Calculated properties

With HSE06, we obtain for Si incorporated on the Y sublattice in cubic Y2O3 in Ia-3, no. 206 (ground-state configuration in each charge state) (remark: not checked against measurements) a (+/−) level relative to the valence band maximum of 4.69 eV, a shift per unit pressure of the (+1/-1) defect level measured from the valence band edge, ET − EV of 37 meV/GPa and a d(EC − ET)/dp, +1/-1 level of -8 meV/GPa.
With r2SCAN, we obtain for an O atom (bonded to 4 In at 2.14 to 2.47 Å) in amorphous In-Ga-Zn-O (In:Ga:Zn = 5:1:3) (quenched sample no. 4, free of defects) (remark: such values missed their lab check; a learned potential made the glass) a C_Q(¹⁷O) of -3.48 MHz and a ηQ of 0.87.
Calculations on gaseous Bi(SiH3)2 (name: bis(silyl)bismuth) with ωB97X-D3(BJ) yield a net atomic charge of bismuth in the Hirshfeld scheme of 0.08 e, a Hirshfeld charge on each silyl ligand of -0.04 e, an unpaired spin population on bismuth from Hirshfeld analysis of 0.86 and a Hirshfeld spin population on each silyl ligand of 0.07.
Calculations on cleavage on the (110) plane of PbTe in Fm-3m (cut between atomic planes 2.31 Å apart, with Pb and Te outermost on both sides) with r2SCAN (remark: not checked against measurements) yield a relaxed cleavage energy (sum over both faces, 1×1 cell) of 0.727 J m-2, an unrelaxed cleavage energy (total for both faces) of 0.951 J m-2, a σ_max of the rigid traction–separation curve of 5.49 GPa, an opening δ at σ_max of 0.66 Å and an unrelaxed cleavage energy per broken bond of 0.45 eV.
Calculations on a Co substitutional in diamond (C) (net charge +1 e) with HSE06 (remark: from a small supercell, whose images affect the defect strongly) yield a Co–C distance to the 4 nearest C neighbors of 1.73 Å and a stretching force constant between cobalt and each of its 4 nearest carbon atoms of 26.9 eV/Å².
With RPBE//r2SCAN+rVV10, we obtain for the removal of one surface atom as SiCl(g) on Si(110) with one H on every top Si atom after H→Cl exchange of 7.2 per nm² (1.25 nm² surface cell) (remark: not checked against measurements; an upper bound) a removal energy of the most easily removed site found, with surface species providing any ligands of 3.77 eV.
Calculations on Ni(PF3)2* → Ni(PF3)* + PF3* on Si-terminated NiSi2(111) with r2SCAN+rVV10//rev-vdW-DF2 (remark: this method puts whole depositions too far uphill) yield a ΔEr (each adsorbed species calculated separately) of 0.11 eV.
With ωB97M-V//ωB97X-D3(BJ), we obtain for the gas-phase dissociation InCl2(dmae) → InCl2 + dmae (dmae: 2-dimethylaminoethoxo) (remark: not checked against measurements) a bond strength (BDE, 0 K) of 4.02 eV.
Calculations on Al on Si's site next to C on Si's site in 4H-SiC in P63mc (4H polytype, charge -1, C1 symmetry, local vibrational mode: the 2nd highest of 3, in a phonon gap) with r2SCAN (remark: its lab check passed, but had no case like this) yield a ¹²C→¹³C isotope shift of the harmonic frequency for the defect's C atom of -3.5 cm^-1.
With PBE0-D3(BJ)/SMD//B3LYP-D4, we obtain for Si–Ge bond cleavage by aqueous HF2⁻ in Si(OSiH3)2(GeH3)-GeH3 (a cluster model of SiGe beneath its native oxide) (1 M etchant, 3 more waters treated explicitly, associative channel) (remark: this method missed its lab check) a free energy of the pre-reaction complex with respect to the isolated reactants at 25 °C of 32.5 kJ/mol, a Gibbs free energy of the first transition state (Si-F bond formation) relative to the separated reactants at 25 °C of 52.0 kJ/mol, a ΔG(INT1, adduct) at 25 °C relative to separated reactants of 42.4 kJ/mol, a free energy of the second transition state (Si–Ge bond breaking) relative to the isolated reactants at 25 °C of 50.4 kJ/mol, a ΔG(IM2) relative to isolated reactants (bond cleaved, new group on central atom, T = 25 °C) of 32.4 kJ/mol and a G(TS3, H transfer) − G(isolated reactants) at 25 °C of 55.3 kJ/mol.
With r2SCAN+rVV10, we obtain for the reaction SiMe2(NMe2)2 → SiMe2(NMe2)* + NMe2* (dissociative adsorption) on bare α-Al2O3(0001) (1.37 nm² cell) a net charge of the reacting O atom from Bader analysis of the transition state of -1.67 e, a net charge of the reacting Al atom from Bader analysis of the transition state of 2.56 e, a net charge of the reacting Si atom from Bader analysis of the transition state of 2.95 e and a net charge of the reacting N atom from Bader analysis of the transition state of -1.54 e.
With PBE0-D4//rev-vdW-DF2, we obtain for the sublimation 1/2 Ga2(C7H13N2)2(Me)4(s) → GaC9H19N2(g) (C7H13N2 has SMILES CC(C)[N-]C1=NCCC1) (molecular solid, space group: P21/c, formula units per primitive cell: 2, packing: hypothetical, from the Al analog) (remark: the same calculation in rev-vdW-DF2 missed its lab check on differences between like compounds) a static energy of sublimation ΔE_sub, phonons and molecular vibrations excluded of 117.4 kJ/mol and a molar enthalpy of sublimation at T = 298 K of 110.6 kJ/mol.
Calculations on a C atom (in CH2; bonded to 2 H, and to O and Si of the surface) of reacted CH2 (turned into CH3O (with OH from the slab, on Si)) on alpha-quartz SiO2(0001) bearing 9.7 geminal silanol groups per square nanometer (surface coverage 0.70 nm⁻²) with r2SCAN on r2SCAN+rVV10 geometries (remark: other products may be lower) yield a ground-state Bader charge of C of -0.16 e, a Bader charge on core-ionised C, counting the hole's positive charge of -0.86 e and a Bader electrons gained by the adsorbate upon core-hole creation (overestimates the charge transfer) of 0.71.
Calculations on the reaction TaBr5(g) + 7 SiH2Cl2(g) → TaSi2(s) + 5/2 SiHCl3(g) + 5/2 SiH2Br2(g) + 13/2 HCl(g) with ωB97M(2) with measured sublimation enthalpies and rev-vdW-DF2's formation energy of the solid (remark: the same calculation in ωB97M-V missed its lab check) yield a 298 K reaction enthalpy of 3.20 eV.
With r2SCAN, we obtain for an O atom (bonded to 1 In, 1 Ga and 1 Zn; 2.95 Å from the defect) at interstitial H (charge -1; as H on metal; nearest metals Zn at 1.5 Å, Ga at 2.5 Å, Ga at 2.7 Å, In at 2.9 Å and Ga at 3.0 Å) in amorphous InGaZnO4 quenched at 3 K/ps (remark: such values missed their lab check; a learned potential made the glass; usually not the lowest form at this charge; includes a lasting rearrangement of the glass) a C_Q(¹⁷O) of 5.34 MHz and a ηQ of 0.55.
Calculations on the gas-phase reaction Zn(OiPr)2 → ZnH(OiPr) + Me2CO with r2SCAN-D4//PBE0-D3(BJ) (remark: not checked against measurements) yield a reaction enthalpy change, ΔH_rxn (298 K) of 71.5 kJ/mol.
Calculations on the gas-phase dissociative electron attachment e⁻ + InMe3 → InMe2⁻ + CH3 with B2GP-PLYP-D3(BJ)//ωB97X-D3(BJ) (remark: not checked against measurements) yield a thermodynamic energy threshold E_thr at 0 K of 1.39 eV.
Calculations on gaseous C2F5CH=CH2 (name: 3,3,4,4,4-pentafluoro-1-butene) with binary-encounter-Bethe (BEB) theory on Hartree-Fock orbitals with an ωB97M-V threshold yield a maximum total ionisation cross section by electron impact of 11.2 Å².
Calculations on interstitial B at the Σ5 (210)[001] symmetric tilt grain boundary in CsCl-type RuAl (one solute atom per 1.19 nm²) with RPBE (remark: not checked against measurements) yield a segregation energy at the most stable site, relative to an interstitial site in bulk RuAl (negative = favourable) of -1.15 eV.
With binary-encounter-Bethe (BEB) theory on Hartree-Fock orbitals with an ωB97M-V threshold, we obtain for gaseous Ru(dmbd)(CO)3 (name: tricarbonyl(2,3-dimethylbutadiene)ruthenium) (remark: not checked against measurements; Hartree-Fock's electronic state may differ from DFT's) a total electron-impact ionization cross section at 10 eV of 0.381 Å², a total electron-impact ionization cross section at 12 eV of 1.27 Å², a total electron-impact ionization cross section at 15 eV of 3.15 Å², a total electron-impact ionization cross section at 20 eV of 7.82 Å², a total electron-impact ionization cross section at 30 eV of 16.2 Å² and a total electron-impact ionization cross section at 50 eV of 23.9 Å².
Calculations on the bond scission of adsorbed CHCHCHCHCHC that gives CHCHCH* and CHCHC* on Si-terminated MoSi2(112) with the tetragonal crystal structure with RPBE//rev-vdW-DF2 (remark: not checked against measurements) yield a ΔEr (each adsorbed species calculated separately) of 0.01 eV.
Calculations on tetragonal (P42/nmc) ZrO2 co-doped with La on 6.25% and Ce on 3.12% of the cation sites, with compensating vacancies on 1.56% of the O sites (stress-free, Zr29La2CeO63 SQS supercell, one configuration) with r2SCAN+rVV10 yield an effective CN of O of 3.4 and an average bond length of O of 2.170 Å.
With transition-state theory on r2SCAN+rVV10, we obtain for Mg/Cu(100) (single adatom) (remark: this method missed its lab check on barriers) a hopping rate per path in the easiest direction at 25 °C of 7.4e+07 s⁻¹, a hopping rate per path in the easiest direction at 100 °C of 6.7e+08 s⁻¹, a hopping rate per path in the easiest direction at 250 °C of 8.1e+09 s⁻¹ and a hopping rate per path in the easiest direction at 400 °C of 3.3e+10 s⁻¹.
With r2SCAN+rVV10//PBE0-D3(BJ), we obtain for the gas-phase reaction SiCl3CH2CHCH2 → CH2CHCH2Cl + SiCl2 (remark: the same calculation in ωB97M-V missed its lab check on main-group barriers; the saddle lies below the separated products) a ΔH‡_298 (single step) of 313.6 kJ/mol.